ZrN (space group #225), Be diffusion via vacancies, Zr sublattice, paired with V_Zr, rich limits at the elemental references or the onset of spontaneous vacancy formation, other compounds not considered / r²SCAN (remark: this method missed its lab check; diffusion in real samples may be far faster) / Q with thermal equilibrium vacancies (Zr-rich limit): 5.09 eV / Q with thermal equilibrium vacancies (N-rich limit): 2.87 eV